DFT results

DFT-PBEsol run on triclinic ZnCd4SeS4 (#1) finished: m_e* = 0.11 m0
DFT (LDA) run on rhombohedral MgSnSi2O6 (#146), 2D slab, 1 monolayer finished: m_e* = 1.32 m0
DFT (LDA) run on trigonal BeTlSbCl6 (#143), 2D slab, 2-layer-thick film finished: m_e* = 3.95 m0
DFT (LDA) run on 2H-SnS2, 2D slab, 5-layer-thick film finished: m_e* = 0.38 m0
LAK run on monoclinic Ba2N6BrCl (#6) finished: m_e* = 0.94 m0
LAK run on triclinic SnGeSi2O8 (#1) finished: m_e* = 0.60 m0
DFT-PBEsol run on monoclinic K2SbBr5 (#5) (remark: doubtful) finished: m_e* = 0.41 m0
DFT-PBEsol run on Ag2CdSnS4 (Pmn21) (remark: doubtful: the gap is so narrow that the bands may be inverted) finished: m_e* = 0.06 m0